First-principles data

CuHg (space group Pnma) by r2SCAN meta-GGA → magnetic moment 0.0 μ_B/atom
Y2SiS (space group I41/amd) by isotropic Eliashberg theory in r2SCAN → r2SCAN-based critical temperature within the isotropic Migdal–Eliashberg formalism 0.0 K
Na2TeI2Cl4 (space group C2/m) by r2SCAN+rVV10 → theoretical band gap Eg 2.0 eV
HfTiCF2 (space group P3m1) by r2SCAN+rVV10 → average volume per atom 12 A^3/atom
Ga3AsO6 (space group Pm) by r2SCAN+D4 → magnetic moment 0.0 μ_B/atom
CsLuI3 (space group P63/mmc) by r2SCAN+rVV10 → optical transmission window width above the lowest-energy plasmon 3.12 eV, spectral width of the hyperbolic region 0.74 eV, C* 5, L* colour parameter 36, color coordinate a* -4, colour coordinate b* -3
Li6BeGeSi (space group P-6m2) by r2SCAN meta-GGA → average volume per atom 13 A^3/atom
Ag2HgI4 (space group P-42m) by r2SCAN+rVV10 → magnetic moment 0.0 μ_B/atom
NbPdZn2 (space group Fm-3m), compare: mixture by RPBE against the same mixture → RPBE energy relative to the mixture of competing phases 233 meV/atom
YbCoIn5 (space group P4/mmm) by GGA-PBEsol → ρ_max/ρ_min over crystal directions 1.59, electrical resistivity due to phonon scattering at room temperature along the least resistive direction 11.33 micro-ohm cm, square-wire resistivity ρ (w = 8 nm, T = 300 K) 25.9 micro-ohm cm, τ_Drude(300 K) 23.4 fs, unscreened plasma energy ħω_p calculated with the PBEsol functional 4.03 eV, phonon contribution to the electrical resistivity at 77 K (Ziman formula) 2.46 micro-ohm cm
Li5Au8Sn3 (space group Pm-3m) by GGA-PBEsol → density ρ 12.22 g/cc, total density of states (TDOS) at EF 0.28 per eV per atom
La3SiBr3 (space group Pm-3m) by r2SCAN meta-GGA → minimum over directions of the r2SCAN phonon-limited resistivity ρ at room temperature 42.03 micro-ohm cm, ratio of the largest to the smallest principal resistivity calculated with r2SCAN 1, phonon contribution to the electrical resistivity at 77 K (Ziman formula) 7.33 micro-ohm cm, temperature coefficient of the phonon-limited resistivity at room temperature in r2SCAN 0.36 % per K, Drude momentum relaxation time at room temperature calculated with r²SCAN 10.7 fs, ħω_p (r²SCAN) 3.29 eV
CuZn2GaTe4 (space group I-42m) by r2SCAN meta-GGA → ion-clamped dielectric constant (r²SCAN) 9.46
CsRh2PbBi (space group I4mm) by r2SCAN meta-GGA → magnetic moment 0.0 μ_B/atom
Ba6CdSn3Nb2O18 (space group I4mm) by r2SCAN, without spin-orbit coupling, averaged at 300 K → ⟨mh*⟩ 0.74 m_0
Sr3As10P4 (space group P21/c) by r2SCAN+rVV10 (remark: without LO-TO splitting) → highest phonon wavenumber at q = 0 (without LO–TO splitting) 418 1/cm
PaPtIn (space group P-62m) by r2SCAN meta-GGA → density ρ 13.63 g/cc, energy of cohesion 5.62 eV per atom, total density of states (TDOS) at EF 0.753 per eV per atom
K2Mg2Si2O7 (space group P-31m) by r2SCAN meta-GGA → ε∞ 2.80
SrCd2P2 (space group P-3m1) by HSE06 with spin-orbit coupling where it matters → me* 0.14 m_0
InNb6Te8 (space group P-3) by r2SCAN+rVV10 → largest principal value of the plasma frequency tensor 3.40 eV, range of the plasma energy ħω_p over all directions (highest minus lowest) 2.90 eV
RbIr2Sb2 (space group I4/mmm) by r2SCAN+rVV10 → average volume per atom 26 A^3/atom
Sn2PoTe (space group P4/mmm) by r2SCAN meta-GGA → magnetic moment 0.0 μ_B/atom
Ca2BrF2 (space group P4/nmm) by HSE06+D3 → formation enthalpy -3.2 eV per atom
Zr3NiO (space group Cmcm) by PBEsol, at 300 K with vibrations → finite-temperature volume V at room temperature (DFT-PBEsol, vibrations included) 15.76 A^3/atom
TiP (space group Fm-3m) by PBEsol with the coupling to phonons → linear specific heat coefficient 4.84 mJ/(mol K²)
SrAgP (space group P63/mmc) by phonons at Γ and the response to a field (r2SCAN) → static permittivity entered in the AMSET transport calculation 21.4, effective POP energy 27 meV
Al2BC (space group R-3m) by PBEsol, Reuss's bound at 300 K → bulk modulus in the Reuss approximation at room temperature calculated with the PBEsol functional 151 GPa
InOI (space group Pmmn) by rev-vdW-DF2 → density ρ 5.81 g/cc, E_compound − E_competing phases 32 meV/atom
ZnCl2 (space group R-3m) by HSE06 hybrid DFT → theoretical smallest valence-to-conduction band separation at the same k-point 5.97 eV
CrSBr (space group F-43m) by r2SCAN+rVV10, averaged at 300 K → ⟨mh*⟩ 4.78 m_0
kononovite (NaMg(SO4)F) by r2SCAN meta-GGA → highest zone-centre vibrational wavenumber excluding the longitudinal-optical (LO) shift 1167 1/cm, frequency ω of the phonon with the highest Raman intensity 1003 1/cm, Raman scattering efficiency of the strongest peak above 50 cm⁻¹ 51.2 10⁻⁹ per cm and steradian, Raman efficiency summed over all non-longitudinal modes above 50 cm⁻¹ 95.3 10⁻⁹ per cm and steradian, integrated intensity of the strongest Raman peak relative to the total above 50 cm⁻¹ (LO modes excluded) 54 %
B2SeS (space group P3m1) by r2SCAN meta-GGA → formation enthalpy -0.3 eV per atom